DFT results

| compound | symmetry | system | method | density of states within about 0.2 eV of the Fermi level [states/eV per atom] | energy relative to the unstrained cell [meV/atom] | mean in-plane stress, positive in tension [GPa] |
|---|---|---|---|---|---|---|
| HfMoSeTe$_{3}$ | P3m1 | (0001) biaxial strain, ε = +2% | rev-vdW-DF2 | 0.242 | 6.987 | 2.356 |